Computed values

- Pt3Al (Pm-3m), substitutional Bi impurity at the Al site, 1 in 8: DFT (LDA) density of states within about 0.4 eV of the Fermi level 0.559 states/eV per atom
- AlLa$_{14}$Sn (P4/mmm), neutral La-site vacancy (VLa) (site 2 of 5), simulation box of 32 atoms: DFT-PBEsol density of states within about 0.4 eV of the Fermi level 1.363 states/eV per atom
- Bi$_3$OSe$_3$ (P6$_3$/m): DFT-PBEsol (remark: doubtful) density of states within about 0.4 eV of the Fermi level 0.324 states/eV per atom
- rock-salt zirconium(IV) carbide (Fm-3m), Ge substitutional on C (GeC), 1 of 16 replaced: DFT-PBEsol density of states within about 0.4 eV of the Fermi level 0.172 states/eV per atom
- B$_3$Mo$_3$Ni (Cmcm): DFT (LDA) density of states within about 0.4 eV of the Fermi level 0.394 states/eV per atom
- Al$_3$V$_5$ (C2/m): DFT-r2SCAN density of states within about 0.4 eV of the Fermi level 0.809 states/eV per atom
- Nb$_5$Se$_4$ (I4/m), Hf substitutional on Nb (HfNb) (12-fold site), 1 of 15 replaced: DFT-PBEsol density of states within about 0.4 eV of the Fermi level 0.546 states/eV per atom
- Ti3Ta2NbRu6 (I4/mmm), neutral Ru vacancy (next to 2 Nb, 2 Ta and 4 Ti), 24-atom cell: DFT-PBEsol density of states within about 0.4 eV of the Fermi level 0.753 states/eV per atom